K2ZnO2 (Immm) by GGA-PBEsol → lowest zone-centre optic mode frequency (negative when imaginary) -138.4 cm-1
GaB2N3 (Fmm2, #42) by rVV10 → lowest zone-centre optic mode frequency (negative when imaginary) 116.1 cm-1
TiSnMg2O6 (Pmm2, #25) by MACE-MPA-0 (machine-learned potential) → lowest zone-centre optic mode frequency (negative when imaginary) -121.8 cm-1
SnGeO4 (P21/c), -1.6% biaxial strain in the (001) plane by PET-MAD-S 1.6 (machine-learned potential) → lowest zone-centre optic mode frequency (negative when imaginary) 61.98 cm-1
HgPbSeTe (P3m1, #156) by r²SCAN → lowest zone-centre optic mode frequency (negative when imaginary) 11.73 cm-1
In2S3 (Cc) by PET-OMat-S (machine-learned potential) → lowest zone-centre optic mode frequency (negative when imaginary) 41.66 cm-1
TiTaNbCo9 (Amm2) by SevenNet-0 (machine-learned potential) → lowest zone-centre optic mode frequency (negative when imaginary) 71.63 cm-1
Hf2SrPbO6 (P4mm, #99) by GGA-PBEsol → lowest zone-centre optic mode frequency (negative when imaginary) -72.11 cm-1